Computed values

When a Li atom occupying a C lattice site in 4H-silicon carbide (4H, C(k) site, q = +1, off-center Li (vacancy-interstitial-like), no phonon-carrier scattering, n_def = 1×10²⁰ cm⁻³, orientational average) is calculated with HSE06 (partly with r²SCAN force constants) + T-matrix and Boltzmann transport (remark: the same calculation in r2SCAN missed its lab check on dopants that give free carriers; from a small supercell, whose images affect the defect strongly), the κ_L (300 K, defect mass perturbation only) is 465 W m⁻¹ K⁻¹.